{"compound": "InGaZnO4 (amorphous, low density, 5.53 g/cm³)", "system": "O atom (bonded to 2 In, 1 Ga and 1 Zn; 3.39 Å from the defect) at an O vacancy holding one H (charge +1; as H on metal; the missing O was bonded to 2 In and 1 Ga; nearest metals In at 2.0 Å, In at 2.2 Å, Ga at 2.9 Å, Ga at 3.1 Å and Zn at 3.2 Å)", "method": "r2SCAN meta-GGA", "remark": "such values missed their lab check; a learned potential made the glass", "¹⁷O QCC (C_Q) [MHz]": 3.00, "electric-field-gradient (EFG) asymmetry η": 0.57}